Computed values

| compound | case | theory | remark | result |
|---|---|---|---|---|
| two-atom system of uncharged Ge and In in free space | lowest electronic state found, unrestricted calculation | scalar-relativistic r2SCAN | spin-contaminated, so the true ground state's may differ | net number of unpaired electrons at 0.35 Å 1 |
| two-atom system of uncharged Fe and Au in free space | lowest electronic state found, unrestricted calculation | scalar-relativistic r2SCAN | - | net number of unpaired electrons at 1.4 Å 3; net number of unpaired electrons at 1.5 Å 5; net number of unpaired electrons at 1.6 Å 5; net number of unpaired electrons at 1.8 Å 5; net number of unpaired electrons at 2 Å 5; net number of unpaired electrons at 2.2 Å 5 |
| isolated neutral Co–Co diatomic system | lowest electronic state found, unrestricted calculation | scalar-relativistic r2SCAN | - | net number of unpaired electrons at 0.7 Å 2; net number of unpaired electrons at 0.8 Å 2; net number of unpaired electrons at 0.9 Å 2; net number of unpaired electrons at 1 Å 2; net number of unpaired electrons at 1.1 Å 2; net number of unpaired electrons at 1.2 Å 2 |
| two-atom system of uncharged He and Pb in free space | lowest electronic state found, unrestricted calculation | scalar-relativistic r2SCAN | - | net number of unpaired electrons at 0.1 Å 2; net number of unpaired electrons at 0.125 Å 2; net number of unpaired electrons at 0.15 Å 2; net number of unpaired electrons at 0.2 Å 2; net number of unpaired electrons at 0.25 Å 2; net number of unpaired electrons at 0.3 Å 2 |
| an isolated pair of neutral He and Xe atoms | lowest electronic state found, spin-unrestricted | scalar-relativistic LDA | unlike r2SCAN's | net number of unpaired electrons at 0.125 Å 0.00 |
| an isolated pair of neutral Nb and Sb atoms | lowest electronic state found, spin-unrestricted | scalar-relativistic r2SCAN | - | net number of unpaired electrons at 0.8 Å 0.00; net number of unpaired electrons at 0.9 Å 0.00; net number of unpaired electrons at 1 Å 0.00; net number of unpaired electrons at 1.1 Å 0.00; net number of unpaired electrons at 1.2 Å 0.00; net number of unpaired electrons at 1.3 Å 2 |
| two-atom system of uncharged Ru and In in free space | lowest electronic state found, unrestricted calculation | scalar-relativistic ωB97M-V | unlike r2SCAN's | net number of unpaired electrons at 0.45 Å 3; net number of unpaired electrons at 1.8 Å 1; net number of unpaired electrons at 2 Å 1 |
| two-atom system of uncharged Ta and Bi in free space | lowest electronic state found, unrestricted calculation | scalar-relativistic r2SCAN | - | net number of unpaired electrons at 0.45 Å 2; net number of unpaired electrons at 0.5 Å 0.00; net number of unpaired electrons at 0.6 Å 0.00; net number of unpaired electrons at 0.7 Å 0.00; net number of unpaired electrons at 0.8 Å 0.00; net number of unpaired electrons at 0.9 Å 0.00 |
| two-atom system of uncharged Br and W in free space | lowest electronic state found, unrestricted calculation | scalar-relativistic ωB97M-V | unlike r2SCAN's | net number of unpaired electrons at 1.5 Å 3; net number of unpaired electrons at 1.8 Å 3 |
| two-atom system of uncharged Os and Au in free space | lowest electronic state found, unrestricted calculation | scalar-relativistic LDA | unlike r2SCAN's | net number of unpaired electrons at 0.7 Å 1; net number of unpaired electrons at 1.5 Å 1; net number of unpaired electrons at 2 Å 3; net number of unpaired electrons at 2.2 Å 3; net number of unpaired electrons at 2.4 Å 3 |
| two-atom system of uncharged Ca and V in free space | lowest electronic state found, unrestricted calculation | scalar-relativistic r2SCAN | - | net number of unpaired electrons at 1.1 Å 3; net number of unpaired electrons at 1.2 Å 3; net number of unpaired electrons at 1.3 Å 3; net number of unpaired electrons at 1.4 Å 3; net number of unpaired electrons at 1.5 Å 5; net number of unpaired electrons at 1.6 Å 5 |
| two-atom system of uncharged Fe and Ru in free space | lowest electronic state found, unrestricted calculation | scalar-relativistic r2SCAN | - | net number of unpaired electrons at 1.5 Å 2; net number of unpaired electrons at 1.6 Å 4; net number of unpaired electrons at 1.8 Å 4; net number of unpaired electrons at 2 Å 6 |
| an isolated pair of neutral V and Nb atoms | lowest electronic state found, spin-unrestricted | scalar-relativistic MP2 | unlike r2SCAN's | net number of unpaired electrons at 1.5 Å 0.00; net number of unpaired electrons at 1.6 Å 0.00 |
| an isolated pair of neutral Mg and Te atoms | lowest electronic state found, spin-unrestricted | scalar-relativistic r2SCAN | - | net number of unpaired electrons at 1.3 Å 0.00; net number of unpaired electrons at 1.4 Å 0.00; net number of unpaired electrons at 1.5 Å 0.00; net number of unpaired electrons at 1.6 Å 0.00; net number of unpaired electrons at 1.8 Å 0.00; net number of unpaired electrons at 2 Å 0.00 |
| an isolated pair of neutral Ne and Al atoms | lowest electronic state found, spin-unrestricted | scalar-relativistic r2SCAN | - | net number of unpaired electrons at 0.1 Å 3; net number of unpaired electrons at 0.15 Å 1; net number of unpaired electrons at 0.2 Å 1; net number of unpaired electrons at 0.25 Å 1; net number of unpaired electrons at 0.3 Å 1; net number of unpaired electrons at 0.35 Å 1 |
| two-atom system of uncharged H and Al in free space | lowest electronic state found, unrestricted calculation | scalar-relativistic r2SCAN | - | net number of unpaired electrons at 0.6 Å 0.00; net number of unpaired electrons at 0.7 Å 0.00; net number of unpaired electrons at 0.8 Å 0.00; net number of unpaired electrons at 0.9 Å 0.00; net number of unpaired electrons at 1 Å 0.00; net number of unpaired electrons at 1.1 Å 0.00 |
| two-atom system of uncharged K and Sr in free space | lowest electronic state found, unrestricted calculation | scalar-relativistic r2SCAN | - | net number of unpaired electrons at 2.2 Å 1; net number of unpaired electrons at 2.4 Å 1; net number of unpaired electrons at 2.6 Å 1; net number of unpaired electrons at 2.8 Å 1; net number of unpaired electrons at 3 Å 1; net number of unpaired electrons at 3.25 Å 1 |
| two-atom system of uncharged Ne and Sb in free space | lowest electronic state found, unrestricted calculation | scalar-relativistic LDA | unlike r2SCAN's | net number of unpaired electrons at 2 Å 1 |
| an isolated pair of neutral Na and La atoms | lowest electronic state found, spin-unrestricted | scalar-relativistic r2SCAN | spin-contaminated, so the true ground state's may differ | net number of unpaired electrons at 1.2 Å 2; net number of unpaired electrons at 1.4 Å 2; net number of unpaired electrons at 1.5 Å 2; net number of unpaired electrons at 1.6 Å 2; net number of unpaired electrons at 2.4 Å 2; net number of unpaired electrons at 2.6 Å 2 |
| an isolated pair of neutral Ru and Pt atoms | lowest electronic state found, spin-unrestricted | scalar-relativistic CCSD(T) | unlike r2SCAN's | net number of unpaired electrons at 1.4 Å 0.00; net number of unpaired electrons at 1.8 Å 2 |
| an isolated pair of neutral H and He atoms | lowest electronic state found, spin-unrestricted | scalar-relativistic r2SCAN | - | net number of unpaired electrons at 0.6 Å 1; net number of unpaired electrons at 0.7 Å 1; net number of unpaired electrons at 0.8 Å 1; net number of unpaired electrons at 0.9 Å 1; net number of unpaired electrons at 1 Å 1; net number of unpaired electrons at 1.1 Å 1 |
| two-atom system of uncharged Ni and Nb in free space | lowest electronic state found, unrestricted calculation | scalar-relativistic CCSD(T) | unlike r2SCAN's | net number of unpaired electrons at 0.6 Å 3 |
| two-atom system of uncharged Ar and La in free space | lowest electronic state found, unrestricted calculation | scalar-relativistic r2SCAN | - | net number of unpaired electrons at 0.25 Å 1; net number of unpaired electrons at 0.4 Å 1; net number of unpaired electrons at 0.45 Å 1; net number of unpaired electrons at 0.5 Å 1; net number of unpaired electrons at 0.6 Å 1; net number of unpaired electrons at 0.7 Å 1 |
| two-atom system of uncharged In and Ba in free space | lowest electronic state found, unrestricted calculation | scalar-relativistic LDA | unlike r2SCAN's | net number of unpaired electrons at 0.35 Å 1; net number of unpaired electrons at 0.6 Å 3; net number of unpaired electrons at 0.9 Å 3 |